formula  symmetry  functional  remark  E_mix (ref. KCl2 and KI2, both C2/m) [meV/atom]
triclinic ordered KI1.5Cl0.5  P-1  PBEsol+D3  doubtful: it includes the strain energy of another functional's geometry  26.96
K4ICl7  P1  MS0  doubtful: it includes the strain energy of another functional's geometry  61.24